Ta3MoS8 (space group No. 160) was studied in r²SCAN+rVV10, where its net spin moment equals 0.08 μB per atom.
Within PBE, Cs3Fe2Ti2O8 (space group P-4) is found to have a net spin moment of 0.00 μB per atom.
Li6OS2 (space group P-3m1) was studied in PBE, where its net spin moment equals 0.00 μB per atom.
orthorhombic barium metasilicate was studied in r²SCAN+rVV10, where its net spin moment equals 0.00 μB per atom.
Within r²SCAN+rVV10, AgBiOBr2 (space group P4/nmm) is found to have a net spin moment of 0.00 μB per atom.
Within PBE, CsCaIBr2 (space group No. 123) is found to have a net spin moment of 0.00 μB per atom.
IrTe6Cl3 (space group No. 167) was studied in r²SCAN+D4, where its net spin moment equals 0.00 μB per atom.
CsCuZn2Se3 (space group P2221) was studied in HSE06, where its net spin moment equals 0.00 μB per atom.
Within r²SCAN+rVV10, Pb(AsF6)F (space group P-1) is found to have a net spin moment of 0.00 μB per atom.
Within r²SCAN, SrLa2BeO5 (space group I4/mcm) is found to have a net spin moment of 0.00 μB per atom.
Ba5Sn3 (space group No. 140) was studied in r²SCAN, where its net spin moment equals 0.00 μB per atom.
Within r²SCAN, TcSi2 (space group No. 225) is found to have a net spin moment of 0.00 μB per atom.
PtCu2Zn5 (space group No. 139) was studied in r²SCAN, where its net spin moment equals 0.00 μB per atom.
Within r²SCAN+rVV10, BaSnB2Se6 (space group No. 148) is found to have a net spin moment of 0.00 μB per atom.
Within PBE, Ca3SiO (space group Pnma) is found to have a net spin moment of 0.00 μB per atom.
Mo2AlSi3 (space group No. 5) was studied in r²SCAN, where its net spin moment equals 0.00 μB per atom.
LiY2Ni2 (space group No. 127) was studied in r²SCAN+rVV10, where its net spin moment equals 0.00 μB per atom.
Within r²SCAN+rVV10, manganese(I) chloride (MnCl) (space group No. 164) is found to have a net spin moment of 0.00 μB per atom.
La2CuRuO6 (space group No. 14) was studied in r²SCAN, where its net spin moment equals 0.30 μB per atom.
Within r²SCAN+rVV10, W3S14 (space group Cm) is found to have a net spin moment of 0.00 μB per atom.
Within r²SCAN, Fe6NiInH2 (space group No. 225) is found to have a net spin moment of 1.64 μB per atom.
FeCr(BO3)2 (space group No. 14) was studied in r²SCAN+rVV10, where its net spin moment equals 0.00 μB per atom.
Ni6Fe3Se4S4 (space group No. 160) was studied in PBE, where its net spin moment equals 0.24 μB per atom.
metavanadic acid (VO2(OH)) (space group No. 19) was studied in r²SCAN+rVV10, where its net spin moment equals 0.00 μB per atom.